DFT results

crystal	space group	case	method	remark	result
Cs1 F4 Fe1	P4/nmm	substitutional Ra impurity at the Cs site (Ra_Cs) (site 2 of 2), 1-in-4 replacement	r²SCAN	not the ground state	lattice constant a 7.833 Å; lattice constant c 6.265 Å; mean distance from the doped site to its 12 nearest neighbours 2.995 Å; change in volume per atom -2.808 %
Pt3 V1	Pm-3m	substitutional Ga impurity at the vanadium site (Ga_V), 1-in-8 replacement	PBEsol+DMFT	-	largest lasting moment of a d shell in the paramagnet 1.363 μB; largest instantaneous moment of a d shell 2.215 μB
In2 Pd1 (100) surface	I4/mcm	film 6.5 angstroms in thickness	r²SCAN	-	mean distance to the nearest neighbour 2.729 Å; distance between the film's outermost nuclei 5.590 Å; shortest distance between two atoms 2.714 Å
Al5 Mn2 Sc1	I4/mmm	-	GGA-PBEsol	-	density of states within about 0.4 eV of the Fermi level 0.490 states/eV per atom; spin polarisation near the Fermi level -18.20 %; largest spin moment on one atom 2.179 μB
Ba1 O8 P2 Si1	C2/m	substitutional Ge impurity at the Si site (Ge_Si), 1-in-4 replacement	r²SCAN	-	substitution energy 3.29 eV
α-Sr2VO4	-	-	PBEsol+DMFT	-	largest lasting moment of a d shell in the paramagnet 0.671 μB; largest instantaneous moment of a d shell 1.575 μB; mass enhancement of the quasiparticles 2.096
Al5 In3 N6 P2	P3m1	substitutional Mg impurity at the Al site (Mg_Al) (site 2 of 5), 1-in-15 replacement	r²SCAN	-	density of states within about 0.4 eV of the Fermi level 0.072 states/eV per atom
Pd1 Pt1 Si1	Pnma	substitutional Au impurity at the Pd site (Au_Pd), 1-in-8 replacement	PET-OMat-S (machine-learned potential)	-	substitution energy 1.14 eV